Simulation summary

We ran PBEsol on a (0 1 0)-oriented intermetallic Au2Ag3 surface (space group Immm) (8.2-Å-thick slab) and found that its surface formation energy is 1.2 J/m2. When the (101) surface of WRh2 (space group I41/amd) (7.6 Å film) is calculated with HSE06 (remark: doubtful: it includes the strain energy of another functional's geometry), the surface formation energy is 3.2 J/m2. We ran r2SCAN on a (11-20)-oriented intermetallic Sc4Pt2AuAg surface (space group R-3m) (4.7-Å-thick slab) and found that its surface formation energy is 1.2 J/m2. When the (100) surface of RhPd3 (space group I4/mmm) (5.8 Å film) is calculated with PBEsol, the surface formation energy is 2.1 J/m2. When a (1 0 0)-oriented intermetallic PtZn3 surface (space group Pmmn) (6.5-Å-thick slab) is calculated with r2SCAN+SOC (remark: doubtful: it includes the strain energy of another functional's geometry), the surface formation energy is 1.1 J/m2. We ran HISS on a (1 0 0)-oriented intermetallic FeIrPt6 surface (space group I4/mmm) (5.8-Å-thick slab) (remark: doubtful: it includes the strain energy of another functional's geometry) and found that its surface formation energy is 2.4 J/m2. When the (110) surface of Mg4AgIn5 (space group P4/mmm) (4.5 Å film) is calculated with PET-MAD-S 1.6 (machine-learned potential), the surface formation energy is 0.6 J/m2. When the (11-20) surface plane of iridium antimonide (IrSb) (space group P6_3/mmc) (12.0-Å-thick slab) is calculated with PET-MAD-S 1.6 (machine-learned potential), the surface formation energy is 1.2 J/m2. When a (1 1 0)-oriented intermetallic Sr2MgZn surface (space group Fm-3m) (8.4-Å-thick slab) is calculated with r2SCAN+D3(BJ)-ATM, the surface formation energy is 0.6 J/m2. When a (1 1 0)-oriented intermetallic RhPt5Pd4 surface (space group P4/mmm) (5.8-Å-thick slab) is calculated with r2SCAN, the surface formation energy is 2.0 J/m2. We ran r2SCAN on the (10-10) surface plane of titanium ruthenium phosphide (TiRuP) (space group P-62m) (16.1-Å-thick slab) and found that its surface formation energy is 2.5 J/m2. We ran PET-OMAD-S+D3(BJ) (machine-learned potential) on the (010) surface of SrZrPdTe3 (space group P21/m) (4.1 Å film) and found that its surface formation energy is 0.9 J/m2. When the (0 0 1) surface plane of vanadium tin sulfide (VSnS4) (space group P2_1/c) (9.3-Å-thick slab) is calculated with PBEsol+SOC, the surface formation energy is 0.4 J/m2. When the (1 1 0) surface plane of tin cobalt germanide (SnCoGe) (space group F-43m) (6.2-Å-thick slab) is calculated with LDA (remark: doubtful: it includes the strain energy of another functional's geometry), the surface formation energy is 1.2 J/m2. We ran HSEsol+SOC on a (1 0 0)-oriented Ag5Br2F3 surface (space group C2/m) (15.4-Å-thick slab) (remark: doubtful: it includes the strain energy of another functional's geometry) and found that its surface formation energy is 0.4 J/m2. We ran PET-OMat-S (machine-learned potential) on a (1 1 0)-oriented intermetallic MgSc3Au2 surface (space group P4/mmm) (9.7-Å-thick slab) and found that its surface formation energy is 1.0 J/m2. We ran rev-vdW-DF2 on the (11-20) surface of PtAg2Cu4 (space group R3m) (4.1 Å film) (remark: doubtful: it includes the strain energy of another functional's geometry) and found that its surface formation energy is 1.6 J/m2. We ran r2SCAN on the (100) surface of RbLi2F3 (space group I4/mmm) (7.7 Å film) and found that its surface formation energy is 0.5 J/m2. When a (0 1 0)-oriented intermetallic Ta10Nb3 surface (space group P-1) (5.4-Å-thick slab) is calculated with PET-OMat-S (machine-learned potential), the surface formation energy is 2.6 J/m2. We ran mBEEF on a (1 1 0)-oriented intermetallic InGaBi2 surface (space group C2/m) (12.8-Å-thick slab) (remark: doubtful: it includes the strain energy of another functional's geometry) and found that its surface formation energy is 0.4 J/m2. When a (1 0 0)-oriented uranium boron carbide surface (space group Cmcm) (9.0-Å-thick slab) is calculated with PBEsol+SOC (remark: doubtful: it includes the strain energy of another functional's geometry), the surface formation energy is 2.9 J/m2. When a (0 1 0)-oriented AsB4NP2 surface (space group Cm) (7.6-Å-thick slab) is calculated with TM (remark: doubtful: it includes the strain energy of another functional's geometry), the surface formation energy is 0.4 J/m2. When a (0 0 1)-oriented C2NTi6 surface (space group P4_2/mnm) (9.2-Å-thick slab) is calculated with MS-PBEl (remark: doubtful: it includes the strain energy of another functional's geometry), the surface formation energy is 3.1 J/m2. We ran r2SCAN on a (10-10)-oriented intermetallic La3Pd2NiSn3 surface (space group P-62m) (13.1-Å-thick slab) and found that its surface formation energy is 1.1 J/m2. We ran LDA on a (1 1 0)-oriented intermetallic InNiBi surface (space group F-43m) (6.7-Å-thick slab) and found that its surface formation energy is 0.9 J/m2. We ran SOGGA on the (001) surface of Lu2Te3 (space group Fddd) (18.9 Å film) (remark: doubtful: it includes the strain energy of another functional's geometry) and found that its surface formation energy is 0.4 J/m2. We ran r2SCAN on the (0 1 0) surface plane of lanthanum nickel silicide (La3Ni4Si2) (space group C2/m) (4.0-Å-thick slab) and found that its surface formation energy is 1.3 J/m2. When a (11-20)-oriented intermetallic Y4PtZn2Al surface (space group R-3m) (12.4-Å-thick slab) is calculated with BEEF-vdW (remark: doubtful: it includes the strain energy of another functional's geometry), the surface formation energy is 1.1 J/m2. When a (1 1 0)-oriented intermetallic Hf5Ru4Ni surface (space group P4/mmm) (6.8-Å-thick slab) is calculated with HSE06 (remark: doubtful: it includes the strain energy of another functional's geometry), the surface formation energy is 2.4 J/m2. We ran PBEsol on the (100) surface of TaV5C4 (space group C2/m) (18.4 Å film) and found that its surface formation energy is 2.6 J/m2. When the (1 0 0) surface plane of strontium lead germanide (Sr2PbGe2) (space group Cmmm) (4.0-Å-thick slab) is calculated with HSE06 (remark: doubtful: it includes the strain energy of another functional's geometry), the surface formation energy is 0.8 J/m2. We ran HSEsol+SOC on the (11-20) surface plane of molybdenum ruthenium germanide (MoRuGe) (space group P-6m2) (10.5-Å-thick slab) (remark: doubtful: it includes the strain energy of another functional's geometry) and found that its surface formation energy is 2.7 J/m2.